Formula	System	Theory	Remark	Activation energy of the vacancy hop relative to Ta's own (barrier difference less binding) [eV]
Bi at an Ta site in a-TaB₂	mean of the per-site values	DFT (r2SCAN)	not checked against measurements; a learned potential made the glass; only 1 site gave a value; sites were chosen for an easy hop of the host's atom	-1.24